At the r2SCAN+rVV10 level, Cs2Cu3HfF12 (R-3m) (remark: not the ground state) shows a computed widest gap near the Fermi level of 1.778 eV and a computed gap between filled and empty levels of 1.279 eV.
According to HSE06, a W-for-Si substitution (site 2 of 2) in Pd₂Si (palladium silicide) (#157) (on 1 of 9 sublattice sites) has a density of states within about 0.4 eV of the Fermi level of 0.169 states/eV per atom.
According to r2SCAN, Pd₂NiAu intermetallic (#123) has a net moment of 0.4 μB per atom.
According to LDA, Mg₂SbAsSe₆ (#146) has a volume of 24 Å³ per atom.
At the PBEsol level, a neutral N-on-C antisite in Cs₂LiCoC₆N₆ (#225) (32 atoms per supercell) shows a net spin moment of the cell of 1 μB and a largest spin moment on one atom of 0.529 μB.
According to EV93, the (010) face of Hf₂CoSi₂ (hafnium cobalt silicide) (#12) (thickness t = 5.8 Å) has a density of states within about 0.2 eV of the Fermi level of 0.958 states/eV per atom.
At the HSE06 level, Sc₄AgIn₂Ga intermetallic (#166) (remark: doubtful: it includes the strain energy of another functional's geometry) shows an energy of formation of -0.5 eV per atom.
At the r2SCAN level, In₄GaPSb₄ (010) (#8) (thickness t = 4.5 Å) shows a computed band gap of 1.4 eV.
At the RS-DDH level, triclinic CaGe₂O₅ shows a computed widest gap near the Fermi level of 5.668 eV and a computed gap between filled and empty levels of 5.668 eV.
At the r2SCAN level, Sc₂Te₃ (scandium telluride) (#148) shows a hole mass (harmonic mean over directions) of 0.219 m_e, a shear modulus (Hill average) of 26.61 GPa, a Young's modulus (Hill average) of 65.19 GPa, an elastic constant C11 of 74.40 GPa, an elastic constant C12 of 20.80 GPa and an elastic constant C13 of 23.86 GPa.
At the HSE06 level, Ni substituting for In in phi-AgIn2 (I4/mcm) (1 in 16) shows a substitution energy of 0.6 eV.
According to LDA, the (100) face of SrTiIr intermetallic (#129) (thickness t = 8.6 Å) has a density of states within about 0.2 eV of the Fermi level of 1.106 states/eV per atom.
According to HSE06, a Hf-for-Ti substitution in SnB₂TiO₆ (#148) (on 1 of 4 sublattice sites) has a computed widest gap near the Fermi level of 3.380 eV and a computed gap between filled and empty levels of 3.380 eV.
At the PBEsol level, the (110) face of HfZrMoZn intermetallic (#216) (thickness t = 9.3 Å) shows a computed band gap of 0.0 eV.
At the PBEsol level, a Cd-for-Al substitution in Au₇Al₃ intermetallic (#186) (on 1 of 12 sublattice sites) shows a density of states within about 0.4 eV of the Fermi level of 0.281 states/eV per atom.
At the HSE06 level, a neutral Cs-on-K antisite in Cs₃KCl₄ (cesium potassium chloride) (#65) (32 atoms per supercell) shows a computed widest gap near the Fermi level of 6.150 eV and a computed gap between filled and empty levels of 6.150 eV.